DFT results

Compound	Space group	System	observed	Method	Remark	Result
InScN2	Pmm2	3/3 superlattice	-	r2SCAN	-	mean Sc–neighbor distance (4 nearest neighbors) 2.114 Å
CdI2-type hafnium diselenide	-	-	band gap = 1.1 eV	r2SCAN+D3(BJ)	-	calculated band-gap energy 0.8 eV
tetragonal BaTiO3	P4mm	-	electron mass = 6.5 m_e	LDA	-	CBM effective mass 0.57 m0
A-type Y2O3	P-3m1	-	Y2O3 (Ia-3): formation enthalpy = -1906.7 kJ/mol	RPA@r2SCAN	-	E_f -3.9 eV per atom
scandium(III) selenide	-	two-dimensional structure	-	WC	-	VBM depth below vacuum 6.3 eV
Hf2ZrSe	Cmcm	-	-	BEEF-vdW	-	electronic density of states near the Fermi level (within about 0.4 eV) 0.636 states/eV per atom
Cu4YLaLi2P4	P-3m1	2/2 superlattice	-	PBEsol	-	electronic density of states near the Fermi level (within about 0.4 eV) 0.108 states/eV per atom
Sn2Ir2SeS	Pc	2/2 superlattice	-	M08-HX	-	calculated band-gap energy 3.1 eV
In2BrCl	Pmmn	2/2 superlattice	-	PET-OMat-S (machine-learned potential)	-	V/N 36 Å³ per atom
Zn2C	Fm-3m	-	-	PBEsol	-	V/N 11 Å³ per atom
CrMnS4	P-6m2	1/1 superlattice	-	rev-vdW-DF2	-	net spin moment 0.2 Bohr magnetons per atom
Ni2PdMoGe2	P4mm	-	-	PBEsol	doubtful: the average over energy may be far from the value at the Fermi level itself, and can even change the other way	electronic density of states near the Fermi level (within about 0.4 eV) 0.783 states/eV per atom